Computed values

NiCoSi2 (P4/mmm) by r2SCAN+rVV10 (remark: doubtful: it includes the strain energy of another functional's geometry) => ΔEf -0.31 eV per atom
MoPO5 (P4/n), neutral P vacancy, 28-atom cell by r2SCAN => net spin magnetization integrated over the cell 1.001 μ_B, maximum spin magnetic moment on a single atom 0.135 μ_B
chalcopyrite ZnGeP2 (I-42d), neutral P vacancy, 32-atom cell by HSEsol (remark: doubtful: the moment doesn't fit the electron count, so bands are partly filled on this k-mesh) => computed largest energy gap near the Fermi level 0.859 eV, computed gap between the highest occupied and lowest unoccupied levels 0.000 eV, net spin magnetization integrated over the cell 0.750 μ_B, maximum spin magnetic moment on a single atom 0.107 μ_B [lab value: undoped ZnGeP2 (I-42d): band gap 2.2 eV]
(11-20)-oriented AlGaNP surface (P3m1), t_film = 7.0 Å by PBEsol => E_surf 0.45 J/m^2